DFT results

Task: estimate the B3LYP-D4/C-PCM result for the fifth intermediate in the aqueous cleavage of the Si-N bond of Si(NH2)3-NHSiH3 (a cluster model of silicon nitride) by H3PO4 with H3O⁺ (3 further explicit waters, etchant at 1 mol/L, its parts already together, associative path; at this point: adduct).
Answer: Si-N bond distance (bond to the leaving group) 1.966 Å

Task: estimate the DFT (r2SCAN) result for the 12 O atoms (those within 4 Å of the defect) at an O vacancy holding one H (charge +1; as H on metal; the missing O was bonded to 2 In, 1 Ga and 1 Zn; nearest metals Ga at 1.8 Å, Zn at 2.2 Å, In at 2.6 Å, In at 2.8 Å and Ga at 3.3 Å) in amorphous InGaZnO4 (cooled at 270 K/ps) (remark: not checked against measurements; a learned potential made the glass; without the cell's charged background, about 0.2 eV higher per unit of positive charge).
Answer: initial-state contribution to the mean oxygen 1s binding-energy shift from the same atoms in the absence of the defect 0.10 eV

Task: estimate the B3LYP-D4/C-PCM result for the third transition state in the aqueous cleavage of the Si-O bond of Si(OH)3-OSiH3 (a cluster model of SiO2) by HF (3 further explicit waters, etchant at 1 mol/L, associative path; at this point: Si-O breaks).
Answer: Si-O bond distance (bond to the leaving group) 2.288 Å and magnitude of the imaginary wavenumber 138 1/cm

Task: estimate the PBEsol on HSE06 geometries result for Ti$_\text{Zr}$ in monoclinic zirconium dioxide (charge +1, spin 1/2, about C1 symmetry, nucleus: Zr with 7 O at 2.04 to 2.26 Å, 2.26 Å from the atom with the most spin) (remark: a lower, rearranged state exists).
Answer: net spin within the atom's Voronoi cell -0.010 electrons

Task: estimate the r2SCAN+rVV10 result for a ferroelectric o-phase (Pca21) Hf$_{0.5}$Zr$_{0.5}$O$_{2}$ (001) layer between two grounded Ti-terminated TiN (111) contacts (8 cation planes thick, ordered alloy, rock-salt TiN strained to fit the film, abrupt single-domain model, polarization counted from cubic fluorite, with 1/6 O added for each outermost cation at its top interface, polarized away from the top interface, planes counted from the interface that the polarization points away from) (remark: not checked against measurements; the film became distorted at an interface).
Answer: plane-resolved DOS at E = E$_{F}$ in cation plane no. 7 0.070 per eV per cation and plane-resolved DOS at E = E$_{F}$ in cation plane no. 8 0.36 per eV per cation

Q: What does harmonic transition-state theory on r2SCAN+rVV10//rev-vdW-DF2 give for the reaction Mo(CO)6* → Mo(CO)5* + CO* on Mo(110) precovered with 4.6 O per nm² (1.75 nm² cell) (remark: the same calculation in rev-vdW-DF2 missed its lab check on clean surfaces' barriers; may be too fast, as any rise to the separated fragments isn't counted)?
A: The log10 of the rate constant of the forward reaction in s⁻¹ at 200 °C is 9.8, the log10 of the rate constant of the forward reaction in s⁻¹ at 300 °C is 10.2, the log10 of the rate constant of the forward reaction in s⁻¹ at 400 °C is 10.6 and the log₁₀ of the reaction probability per gas-surface collision at 300 °C, without blocking by the layer is 0.0.

Task: estimate the r2SCAN+rVV10 result for a free-standing (100) slab of tetragonal (P42/nmc) Hf$_{0.5}$Zr$_{0.5}$O$_{2}$ with 8 cation layers (indexed on a 3.6 × 3.6 × 5.2 Å cell, Hf and Zr in alternate planes, with 5 H2O taken up on each face per 37 Å² cell) (remark: the same calculation in HSE06 missed its lab check; some molecules are loosely bound and turn easily; sensitive to the arrangement of H; the k-mesh can miss a band edge).
Answer: ionisation potential from the bulk valence band maximum at the higher-vacuum-level face 6.21 eV and ionisation energy from the bulk band edge (face with the lower vacuum level) 5.55 eV

Q: What does r2SCAN+rVV10 give for the reaction Si-N + HF → Si-F + H-N of one molecule with one Si-N bond in amorphous SiBCN with 8% H (modelled as Si28B24N54C8H10) (at one 1.8 Å bond picked for a low transition state, with the attacked Si bonded to 3 N and 1 C, and the leaving N to 3 Si at angles of 100° and 107° to the bond) (remark: not checked against measurements; the glass is a bond-switching model; this glass's gap and easiest reactions may be those of defects)?
A: The E(pre-reaction complex) − E(empty glass) − E(free molecule) is -0.91 eV.

Q: What does CCSD(T)//ωB97X-D3(BJ) give for the gas-phase dissociative ionization e⁻ + ZnMe(SH) → Zn(SH) + CH3⁺ + 2 e⁻ (remark: not checked against measurements)?
A: The E$_{th}$ (thermochemical, 0 K) is 13.03 eV.

Task: estimate the r2SCAN ΔSCF on r2SCAN+rVV10 geometries result for a Mo atom (in ClMoO2; bonded to 2 O and Cl, and to O of the surface) of the adsorbed product of the step MoO2Cl2 → MoO2Cl* + Cl* on Ru(0001) slab with an ordered (2×2) overlayer of O adatoms in threefold hcp positions (¼ monolayer) (coverage 0.99 per nm²) (remark: its lab check passed, but had no case like this; its calibration, in a metal, may not carry over; the product may have lower forms; less sure for a transition metal in a compound).
Answer: Fermi-referenced Mo 3d5/2 XPS binding energy calibrated to a single measured peak 230.01 eV

Q: What does DFT (r2SCAN) give for rhodium metal in Fm$\bar{3}$m (in shear on (111) along [1-10], other stresses relaxed)?
A: The length of the most stretched Rh–Rh bond at 0% shear strain is 2.687 Å, the length of the most stretched Rh–Rh bond at 1.4% shear strain is 2.702 Å, the length of the most stretched Rh–Rh bond at 3.5% shear strain is 2.726 Å, the length of the most stretched Rh–Rh bond at 7% shear strain is 2.771 Å, the length of the most stretched Rh–Rh bond at 10.5% shear strain is 2.824 Å and the length of the most stretched Rh–Rh bond at 12.2% shear strain is 2.854 Å.

Task: estimate the r2SCAN+rVV10 result for Pca2₁ Hf$_{0.5}$Zr$_{0.5}$O$_{2}$ with 3.12% Ca on cation sites, compensated by vacancies on 1.56% of O sites ((001) film at +3% biaxial strain, one quasi-random Zr16Hf15CaO63 cell, uniform polarization reversal with oxygen crossing the cation planes, through Pbcm) (remark: not checked against measurements).
Answer: polarization switching barrier 157.4 meV per formula unit, E$_{reversed}$ − E$_{initial}$ (dopants fixed in place) 0.9 meV per formula unit and spontaneous polarization P$_{s}$ (half the switched charge along c) 71.4 μC/cm2

Task: estimate the r2SCAN+rVV10 result for the reaction Hf(NEtMe)4 → C12H31HfN4* + H* (by C-H scission, on the surface's metal atoms; Hf(NEtMe)4 = tetrakis(ethylmethylamido)hafnium) on W(110)-(2×1)-O (0.5 ML, threefold hollow sites) (1.13 nm² cell) (remark: not checked against measurements).
Answer: energy of the adsorbed products relative to the separated reactants, with surface annealing -2.96 eV

Task: estimate the PBEsol ΔSCF on HSE06 geometries result for an N atom (bonded to 3 Si at 1.61 to 1.73 Å; 3.4 Å from the defect's centre; 5.6 Å into the amorphous Si3N4 from the interface at the N face (000-1) of Al0.25Ga0.75N) at an N vacancy (charge 0; spin moment 1 μB; 3.4 Å into the amorphous Si3N4 from the interface at the metal face (0001) of Al0.25Ga0.75N) in a stack of slab of Al$_{0.25}$Ga$_{0.75}$N with Si$_{3}$N$_{4}$-covered polar faces (remark: atoms' shifts narrowly missed their lab check; one small model of the interface).
Answer: initial-state contribution to the N 1s core-level shift relative to the same atom without the defect -0.72 eV and final-state term of ΔE$_{B}$(N 1s) relative to the same atom in the defect-free model 0.18 eV

Task: estimate the a mean-field microkinetic model on rev-vdW-DF2 (worse than guessing on published processes) result for thermal ALD of MoSi$_{2}$ on the Si-terminated (112) face of MoSi$_{2}$ in its tetragonal structure (MoCl$_{4}$ pulse, then SiH$_{4}$ pulse, then H$_{2}$ pulse) (doses: 10 Pa for 2 s then 100 Pa for 10 s then 100 Pa for 10 s, with 5 s purges) (remark: this model missed its lab check; some by-products' volatility is assumed; saturation is unsure, as dense layers rebuild the surface; no growth of MoSi2; that may be false, as this functional puts deposition too far uphill).
Answer: net per-cycle Mo growth at 100 °C 0.00 atoms/nm² and net per-cycle Si growth at 100 °C 0.00 atoms/nm²

Task: estimate the LAK ΔSCF on r2SCAN geometries result for a metal with a share of the trapped electrons at interstitial H (charge -1; with two electrons trapped on metals) in amorphous In-Ga-Zn oxide (In:Ga:Zn = 4:2:3) (remark: not checked against measurements; a learned potential made the glass; most sites may ionize in a larger cell; some sites include a lasting rearrangement of the glass; most sites are probably less stable than at charge +1).
Answer: 1σ of the In 3d CLS (N = 28 sites with In as that atom) 0.30 eV and 1σ of the Zn 2p CLS (N = 5 sites with Zn as that atom) 0.33 eV

Q: What does B2GP-PLYP-D3(BJ)//ωB97X-D3(BJ) give for the gas-phase ion-pair formation e⁻ + MeNHNH2 → NH2NHCH2⁺ + H⁻ + e⁻ (parent molecule: methylhydrazine) (remark: not checked against measurements)?
A: The E$_{th}$ (thermochemical, 0 K) is 9.25 eV.

Task: estimate the ωB97M-V//r2SCAN+rVV10 result for InCl3 adsorbed on hydroxylated monoclinic HfO2(-111), with 2.3 terminal OH and 2.3 bridging OH per nm² (coverage 0.76 per nm², intact) (remark: not checked against measurements; counts from the monomer, though the vapour can be largely dimers).
Answer: energy of adsorption, negative when adsorption is favorable -2.91 eV

Task: estimate the ωB97M-V//ωB97X-D3(BJ) result for the gas-phase dissociative electron attachment e⁻ + 1,3,5-C6H3F3 → C6H2F3 (SMILES Fc1[c]c(F)cc(F)c1) + H⁻ (parent molecule: 1,3,5-trifluorobenzene) (remark: not checked against measurements).
Answer: E$_{th}$ (thermochemical, 0 K) 4.35 eV

Q: What does LAK on r2SCAN geometries give for an In atom (neighbours O at 2.13, 2.13, 2.14, 2.23, 2.24 and 2.35 Å; nearest metal Zn at 2.98 Å; 3.66 Å from the defect) at interstitial H (charge 0; as H on metal; nearest metals Zn at 1.7 Å, Zn at 1.8 Å, In at 2.8 Å, Zn at 2.9 Å and Zn at 3.3 Å) in amorphous In-Zn-O with In:Zn = 1:2 (remark: a learned potential made the glass; the structure isn't a minimum in HSE06; this form is never the stable one in HSE06)?
A: The s-projected atomic spin population (PAW sphere) is -0.003 electrons, the p component of the local spin magnetization in the PAW sphere is -0.002 electrons and the local d spin magnetization in the PAW sphere is 0.001 electrons.

Task: estimate the DD-RSH-CAM result for As$_\text{i}$ in orthorhombic germanium monoselenide (remark: this charge state isn't settled).
Answer: distance between As and its nearest neighbor Se in the +1 charge state 2.47 Å and distance between As and its nearest neighbor Se in the -1 charge state 2.31 Å

Task: estimate the TASK result for an N dangling bond (backed by three Ga) with added H near the interface of Al2SiO5 on GaN(0001) (1.2 Å into the GaN from interface 2, the N face, (000-1), of GaN against Al2SiO5) (remark: one site in one model; a lower structure may be missing; the same calculation in HSE06 missed its lab check).
Answer: ε(+1/0) − E$_{VBM}$, GaN 0.23 eV

Q: What does DFT (r2SCAN) give for a self-supporting film (orientation (110), thickness 0.49 nm) of zirconium mononitride in Fm$\bar{3}$m (3 atomic layers, 300 K, current along [001]) (remark: not checked against measurements; magnetic here, unlike the bulk, perhaps spuriously)?
A: The ballistic conductance per width G/W at -0.2 eV relative to the Fermi level is 2.42 G₀/nm, the ballistic conductance per width G/W at -0.1 eV relative to the Fermi level is 2.67 G₀/nm, the ballistic conductance per width G/W at +0.1 eV relative to the Fermi level is 3.24 G₀/nm and the ballistic conductance per width G/W at +0.2 eV relative to the Fermi level is 3.66 G₀/nm.

Task: estimate the DFT (r2SCAN) result for H$_\text{i}$ in cubic diamond (carbon) (net spin 0 μB at charge +1 and 1 μB at charge 0) (remark: this method missed its lab check).
Answer: (+/0) donor level above the valence band 0.97 eV and (+/0) donor level below the conduction band 3.39 eV